1. gaseous CH2(SiCl3)2, name: bis(trichlorosilyl)methane: G0W0@ωB97X-D3(BJ)//ωB97X-D3(BJ) (remark: not checked against measurements) binding energy of occupied level 12 (counted from the highest, with levels of like energy grouped) 23.5 eV, binding energy of occupied level 13 (counted from the highest, with levels of like energy grouped) 25.6 eV, binding energy of occupied level 14 (counted from the highest, with levels of like energy grouped) 26.6 eV
2. gaseous C6F14, name: perfluorohexane: G0W0@ωB97X-D3(BJ)//ωB97X-D3(BJ) (remark: not checked against measurements) binding energy of occupied level 12 (counted from the highest, with levels of like energy grouped) 20.5 eV, binding energy of occupied level 13 (counted from the highest, with levels of like energy grouped) 20.7 eV, binding energy of occupied level 14 (counted from the highest, with levels of like energy grouped) 21.3 eV, binding energy of occupied level 15 (counted from the highest, with levels of like energy grouped) 21.7 eV, binding energy of occupied level 16 (counted from the highest, with levels of like energy grouped) 22.0 eV, binding energy of occupied level 17 (counted from the highest, with levels of like energy grouped) 23.0 eV